{"formula": "LaHfSbO6", "sg": "P312", "xc": "r2SCAN", "electron effective mass m* [m0]": 0.55}
{"formula": "Be2SnGeP4", "sg": "I-4", "xc": "LAK", "electron effective mass m* [m0]": 0.37}
{"formula": "Li4H2O2BrCl", "sg": "Pm", "xc": "PBEsol+D3(BJ)", "electron effective mass m* [m0]": 0.47}
{"formula": "MgCd4Se2Te3", "sg": "R3m", "xc": "AM05", "electron effective mass m* [m0]": 0.08}
{"formula": "Zn3InAlSe5S", "sg": "R3", "xc": "r2SCAN", "electron effective mass m* [m0]": 0.18}
{"formula": "MgCd3Zn2S6", "sg": "P3m1", "xc": "HSE06", "electron effective mass m* [m0]": 0.20}
{"formula": "CsNa2BN2", "sg": "I4/mmm", "xc": "LDA", "remark": "doubtful", "electron effective mass m* [m0]": 0.56}
{"formula": "Na5BrI4", "sg": "I4/mmm", "xc": "PBEsol", "electron effective mass m* [m0]": 0.27}